Computed values

At the DFT (r2SCAN) level, TiCuIn intermetallic (space group Cmcm, orthorhombic) shows an E<sub>form</sub> of -0.17 eV atom⁻¹.
At the DFT (r2SCAN) level, UZrIr<sub>6</sub> intermetallic (space group P4/mmm, tetragonal) shows an E<sub>form</sub> of -0.78 eV atom⁻¹.
Experiment gives GeO2 (P3121) a formation enthalpy of -131.7 kcal/mol (quartz type). According to r2SCAN+rVV10, quartz-type germanium dioxide has an E<sub>form</sub> of -1.80 eV atom⁻¹.
According to HSE06+D3, SrSHI (space group Pnma, orthorhombic) has an E<sub>form</sub> of -1.40 eV atom⁻¹.
At the r2SCAN+U level, CuP3O9 (space group P212121) shows an E<sub>form</sub> of -1.98 eV atom⁻¹.
At the r2SCAN0 level, Ba3Lu4O9 (space group R32) shows an E<sub>form</sub> of -3.50 eV atom⁻¹.
At the DFT (r2SCAN) level, Mn3Fe8Si5 (space group Pm-3m) shows an E<sub>form</sub> of -0.21 eV atom⁻¹.
When KNO3 (Pnma) is measured, the formation enthalpy is -492.5 kJ/mol (298 K). At the hybrid DFT (HSE06) level, niter (potassium nitrate) shows an E<sub>form</sub> of -0.98 eV atom⁻¹.
At the r2SCAN+U level, neodymium vanadium oxide (NdVO<sub>3</sub>) (space group P2<sub>1</sub>/m, monoclinic) shows an E<sub>form</sub> of -3.22 eV atom⁻¹.
According to DFT (r2SCAN), barium magnesium oxide (Ba<sub>2</sub>MgO<sub>3</sub>) (space group C2/c, monoclinic) has an E<sub>form</sub> of -2.80 eV atom⁻¹.
At the DFT (r2SCAN) level, cesium platinum sulfide (CsPt<sub>2</sub>S<sub>3</sub>) (space group R-3m, rhombohedral) shows an E<sub>form</sub> of -0.84 eV atom⁻¹.
At the r2SCAN+rVV10 level, yttrium germanide (Y<sub>2</sub>Ge) (space group P-62m, hexagonal) shows an E<sub>form</sub> of -0.81 eV atom⁻¹.
At the DFT (r2SCAN) level, YAu<sub>8</sub>Al<sub>4</sub> intermetallic (space group I4/mmm, tetragonal) shows an E<sub>form</sub> of -0.50 eV atom⁻¹.
At the DFT (r2SCAN) level, BaLaCu10 (space group Pmmm) shows an E<sub>form</sub> of -0.04 eV atom⁻¹.
According to r2SCAN+U, Mn3TeO6 (space group R-3) has an E<sub>form</sub> of -1.80 eV atom⁻¹.
At the DFT (r2SCAN) level, strontium cadmium iridium oxide (Sr<sub>3</sub>CdIrO<sub>6</sub>) (space group R-3c, rhombohedral) shows an E<sub>form</sub> of -2.22 eV atom⁻¹.
At the DFT (r2SCAN) level, hafnium molybdenum nitride (HfMoN<sub>2</sub>) (space group P6<sub>3</sub>/mmc, hexagonal) shows an E<sub>form</sub> of -0.87 eV atom⁻¹.
According to DFT (r2SCAN), Ba4Zr3TiO12 (space group P4/mmm) has an E<sub>form</sub> of -3.54 eV atom⁻¹.
At the DFT (r2SCAN) level, barium bismuth oxide (Ba<sub>3</sub>BiO) (space group Pm-3m, cubic) shows an E<sub>form</sub> of -1.70 eV atom⁻¹.
At the r2SCAN+U level, zinc vanadium oxide (Zn<sub>2</sub>V<sub>4</sub>O<sub>9</sub>) (space group C2/c, monoclinic) shows an E<sub>form</sub> of -2.27 eV atom⁻¹.
At the r2SCAN0 level, Ba<sub>2</sub>O<sub>5</sub>S (space group C2/m, monoclinic) shows an E<sub>form</sub> of -2.54 eV atom⁻¹.
At the DFT (r2SCAN) level, copper zinc scandium telluride (CuZnScTe<sub>3</sub>) (space group C2/m, monoclinic) shows an E<sub>form</sub> of -0.79 eV atom⁻¹.
According to hybrid DFT (HSE06), sulvanite-type copper tantalum selenide has an E<sub>form</sub> of -0.67 eV atom⁻¹.
At the rev-vdW-DF2 level, YPo<sub>3</sub> (space group Cmcm, orthorhombic) shows an E<sub>form</sub> of -0.75 eV atom⁻¹.